First-principles data

Task: estimate the r2SCAN meta-GGA result for a (10-10)-oriented surface of HfTa2O6 (space group P-3m1) (6.3 Å film) (remark: doubtful: it includes the strain energy of another functional's geometry).
Answer: surface energy 0.72 J/m²

Task: estimate the DFT (PBE) result for a (001)-oriented surface of PdTeSe (space group C2/m) (5.8 Å film).
Answer: surface energy 0.32 J/m²

Q: What does MACE-MPA-0 (machine-learned potential) give for a (100)-oriented surface of SnGeO4 (space group Pmn21) (6.1 Å film)?
A: The surface energy is 1.14 J/m².

Q: What does DFT (PBE) give for a (0001)-oriented surface of C40 CrSi2 (10.6 Å film) (remark: doubtful)?
A: The surface energy is 1.87 J/m².

Task: estimate the DFT (PBEsol) result for the (11-20) surface of wurtzite AlAs (space group P63mc) (10.0 Å film).
Answer: surface energy 0.74 J/m²

Task: estimate the DFT (PBE) result for a (010)-oriented surface of HfZrO4 (space group P21/m) (7.2 Å film).
Answer: surface energy 0.92 J/m²

Task: estimate the PBE+D3(BJ) result for a (11-20)-oriented surface of GaAl2PAs2 (space group P3m1) (5.9 Å film) (remark: doubtful: it includes the strain energy of another functional's geometry).
Answer: surface energy 1.00 J/m²

Q: What does PET-OMAD-S (machine-learned potential) give for a (110)-oriented surface of rock-salt MgTe (12.5 Å film)?
A: The surface energy is 0.54 J/m².